Computed values

the gas-phase reaction Ru(cymene) + Si(OH)3(Si(OH)3) → Ru(Si(OH)3)2(cymene), second reactant: a molecular model of an oxygen vacancy, which is an Si-Si bond; surface modeled: silica; cymene: p-cymene by ωB97X-D3(BJ) (remark: the new group bends back onto the metal, which a surface may not allow) -> interatomic distance across the former Si–Si bond in the product 2.97 Å, Mayer BO of the ruptured Si-Si bond at the product geometry 0.15, Ru-Si bond distance in the product (shorter new bond) 2.23 Å, Mayer bond index of the shorter new Ru–Si bond in the product 0.94, r(Ru–Si) of the longer newly formed bond in the product 2.31 Å, Mayer bond index of the longer new Ru–Si bond in the product 0.92
second transition state in the aqueous cleavage of the Si-Si bond of Si(OH)2-Si on an edge of a ten-atom cage cut from silicon and capped with H, as on a (100) face (a cluster model of silicon) by HF2⁻ with NH4⁺, 3 further explicit waters, etchant at 1 mol/L, its parts already together, associative path; at this point: Si-Si breaks by B3LYP-D4/C-PCM -> Si-Si bond distance (bond to the leaving group) 3.014 Å, abs(ν_imag) 52 cm^-1
first intermediate in the aqueous cleavage of the Si-Si bond of Si(OH)3-Si(GeH3)3 (a cluster model of SiGe) by HF, 3 further explicit waters, etchant at 1 mol/L, associative path; at this point: adduct by B3LYP-D4/C-PCM -> Si-Si bond distance (bond to the leaving group) 2.356 Å, silicon–fluorine distance in the new bond 1.766 Å, angle subtended at the central atom by the added group and the leaving group 88 degrees
second transition state in the aqueous oxidation of the Si-Si bond of Si(OH)3-SiH2CH3 (a cluster model of carbon-doped silicon) by peracetic acid, 3 further explicit waters, etchant at 1 mol/L, multistep oxidation; at this point: H transfer by B3LYP-D4/C-PCM -> Si-Si bond distance (bond to the leaving group) 2.374 Å, abs(ν_imag) 475 cm^-1
first transition state in the aqueous cleavage of the Si-Si bond of Si(OH)-Si at a corner of a ten-atom cage cut from silicon and capped with H, as on a (111) face (a cluster model of silicon) by NH2O⁻, 3 further explicit waters, etchant at 1 mol/L, associative path; at this point: Si-O forms and H transfer by B3LYP-D4/C-PCM -> Si-Si bond distance (bond to the leaving group) 2.485 Å, abs(ν_imag) 966 cm^-1, incipient Si–O bond length 2.019 Å, ∠(incoming group···central atom–leaving group) 176 degrees
second transition state in the aqueous oxidation of the Si-Si bond of SiF3-SiH2SiH3 (a cluster model of silicon) by peracetic acid, 3 further explicit waters, etchant at 1 mol/L, multistep oxidation; at this point: 2 Si-O bonds form, Si-Si breaks and O-O breaks by B3LYP-D4/C-PCM -> Si-Si bond distance (bond to the leaving group) 2.422 Å, abs(ν_imag) 428 cm^-1, incipient Si–O bond length 2.833 Å, ∠(incoming group···central atom–leaving group) 106 degrees
intermediate 2 of the OH⁻-induced Si-Si bond cleavage of SiF3-SiH2SiH3, a cluster model of silicon, in water, 3 further explicit waters, etchant at 1 mol/L, associative path; at this point: adduct by B3LYP-D4/C-PCM -> Si-Si bond distance (bond to the leaving group) 2.348 Å, silicon–oxygen distance in the new bond 1.673 Å, angle subtended at the central atom by the added group and the leaving group 121 degrees
third intermediate in the aqueous cleavage of the Si-Si bond of SiHF-Si on an edge of a ten-atom cage cut from silicon and capped with H, as on a (100) face (a cluster model of silicon) by NH2O⁻, 3 further explicit waters, etchant at 1 mol/L, associative path; at this point: with the bond broken and a new group on the center by B3LYP-D4/C-PCM -> Si-Si bond distance (bond to the leaving group) 5.467 Å
intermediate in the aqueous cleavage of the Si-Si bond of Si(OH)3-SiH2CH3 (a cluster model of carbon-doped silicon) by water, 3 further explicit waters, in pure water, associative path; at this point: adduct by B3LYP-D4/C-PCM -> Si-Si bond distance (bond to the leaving group) 2.343 Å
intermediate in the aqueous cleavage of the Si-Si bond of Si(SiH3)2(OH)-SiH3 (a cluster model of silicon) by water (helped by NH3), 3 further explicit waters, etchant at 1 mol/L, direct path with no adduct; at this point: with the bond broken and a new group on the center by B3LYP-D4/C-PCM -> Si-Si bond distance (bond to the leaving group) 4.063 Å
intermediate in the aqueous oxidation of the Si-Si bond of SiH(SiH3)F-SiH3 (a cluster model of silicon) by H2O2 with HCl, 3 further explicit waters, etchant at 1 mol/L, its parts already together, multistep oxidation; at this point: adduct by B3LYP-D4/C-PCM -> Si-Si bond distance (bond to the leaving group) 2.361 Å, silicon–oxygen distance in the new bond 2.009 Å, angle subtended at the central atom by the added group and the leaving group 83 degrees
second saddle point on the aqueous HF cleavage path of the Si-Si bond of Si(OH)3-Si(SiH3)3 (cluster model of silicon), 3 further explicit waters, etchant at 1 mol/L, associative path; at this point: Si-Si breaks by B3LYP-D4/C-PCM -> Si-Si bond distance (bond to the leaving group) 3.082 Å, abs(ν_imag) 48 cm^-1
the second intermediate in the aqueous cleavage of the Si-Si bond of SiH(OSiH3)(SiH3)-SiH3 (a cluster model of silicon's native oxide) by HF2⁻ with NH4⁺, 3 further explicit waters, etchant at 1 mol/L, its parts already together, associative path; at this point: with the bond broken and a new group on the center by B3LYP-D4/C-PCM -> Si-Si bond distance (bond to the leaving group) 4.076 Å, silicon–fluorine distance in the new bond 1.637 Å, angle subtended at the central atom by the added group and the leaving group 86 degrees
second intermediate in the aqueous cleavage of the Si-Si bond of SiF-Si at a corner of a ten-atom cage cut from silicon and capped with H, as on a (111) face (a cluster model of silicon) by NH2O⁻, 3 further explicit waters, etchant at 1 mol/L, associative path; at this point: with the bond broken and a new group on the center by B3LYP-D4/C-PCM -> Si-Si bond distance (bond to the leaving group) 4.322 Å
the second transition state in the aqueous cleavage of the Si-Si bond of SiF3-Si(GeH3)3 (a cluster model of SiGe) by water, 3 further explicit waters, in pure water, associative path; at this point: Si-Si breaks by B3LYP-D4/C-PCM -> Si-Si bond distance (bond to the leaving group) 3.163 Å, abs(ν_imag) 72 cm^-1
first saddle point for oxidation of the Si-Si bond of SiF3-SiH2SiH3, a cluster model of silicon, by H2O2 in water, 3 further explicit waters, etchant at 1 mol/L, multistep oxidation; at this point: Si-O forms by B3LYP-D4/C-PCM -> Si-Si bond distance (bond to the leaving group) 2.336 Å, abs(ν_imag) 113 cm^-1, incipient Si–O bond length 2.256 Å, ∠(incoming group···central atom–leaving group) 83 degrees
fourth transition state in the aqueous cleavage of the Si-Si bond of SiF3-SiH2OH (a cluster model of silicon) by HF2⁻, 3 further explicit waters, etchant at 1 mol/L, associative path; at this point: Si-O forms by B3LYP-D4/C-PCM -> Si-Si bond distance (bond to the leaving group) 5.181 Å, abs(ν_imag) 74 cm^-1, incipient Si–O bond length 3.019 Å, ∠(incoming group···central atom–leaving group) 44 degrees
intermediate 2 of the F⁻-induced Si-Si bond cleavage of Si(OH)3-Si(SiH3)3, a cluster model of silicon, in water, 3 further explicit waters, etchant at 1 mol/L, associative path; at this point: with the bond broken and a new group on the center by B3LYP-D4/C-PCM -> Si-Si bond distance (bond to the leaving group) 4.118 Å, silicon–fluorine distance in the new bond 1.611 Å, angle subtended at the central atom by the added group and the leaving group 93 degrees
first transition state in the aqueous oxidation of the Si-Si bond of SiH(OH)2-SiH3 (a cluster model of silicon) by H2O2 with HCl, 3 further explicit waters, etchant at 1 mol/L, its parts already together, multistep oxidation; at this point: Si-O forms and 2 H transfers by B3LYP-D4/C-PCM -> Si-Si bond distance (bond to the leaving group) 2.346 Å, abs(ν_imag) 490 cm^-1, incipient Si–O bond length 1.913 Å, ∠(incoming group···central atom–leaving group) 94 degrees